Simulation summary

Task: estimate the HSE06 result for a Rh-for-Hf substitution (RhHf) in m-HfO2 (net spin 1 μB at charge -2 and 0 μB at charge -3, in a metastable form at charge -2) (remark: such values missed their lab check).
Answer: emission width at 0 K (electron capture at charge -2) 0.47 eV